First-principles data

Task: estimate the HISS result for near-interfacial V_O defect with one N atom added, a-Hf₀.₅Zr₀.₅O₂ on a-SiO₂ (1.2 Å from interface 1 on the amorphous Hf₀.₅Zr₀.₅O₂ side) (remark: one site in one model; a metastable level in HSE06; the same calculation in HSE06 missed its lab check).
Answer: transition level above valence band of amorphous Hf0.5Zr0.5O2 (0/-1) 2.66 eV